Computed values

compound & space group & case & functional & result \\
\hline
tetragonal MgTi₂Sn & P4/mmm, no. 123 & - & DFT-PBEsol & bulk modulus 98 GPa \\
orthorhombic W₂B₃ & Imm2, no. 44 & (100) surface plane, d_slab = 6.1 Å & DFT-r2SCAN & work function 5.12 eV \\
rhombohedral SmC₃O₆H₃ & R3m, no. 160 & - & DFT-PBEsol & density of states within about 0.4 eV of the Fermi level 0.439 states/eV per atom; spin polarisation near the Fermi level 98.63 %; largest spin moment on one atom 5.003 μB \\
orthorhombic ordered Ga₀.₅In₀.₅As & Pmc2₁, no. 26 & (110) surface plane, d_slab = 10.7 Å & DFT-PBEsol & surface energy 0.50 J/m2 \\